First-principles data

Compound, Case, Method, TS bond length of the new H-C bond [Å], Saddle-point distance R(O···H) of the bond broken in the reaction [Å], Saddle-point distance R(Al···C) of the bond broken in the reaction [Å], Transition-state ν_imag (lower bound) [cm^-1]
monoclinic HfO2(001) hydroxylated to 7.6 bridging OH/nm², "reaction O-H* + O-AlMe(OiPr)* → (O)2Al(OiPr)* + CH4 (later ligand exchange; following O-H* + AlMe2(OiPr) → O-AlMe(OiPr)* + CH4; the grafted Al is bonded to two O and one OH of the surface), in-plane supercell area of 1.06 nm²", r2SCAN+rVV10, 1.37, 1.25, 2.14, 1150